gaseous C2HF⁻, doublet, anion of: fluoroacetylene
functional: ωB97X-D3(BJ)
remark: the ion is at best metastable
ZPVE: 0.469 eV

gaseous InMe2(NMe3), name: dimethyl(trimethylamine)indium
functional: ωB97X-D3(BJ)
ZPVE: 5.275 eV

gaseous Ti(NHMe)(OMe)3⁺, doublet, cation of: trimethoxo(methylamido)titanium
functional: ωB97X-D3(BJ)
ZPVE: 4.871 eV

gaseous YCl3⁺, doublet, cation of: yttrium trichloride
functional: ωB97X-D3(BJ)
ZPVE: 0.088 eV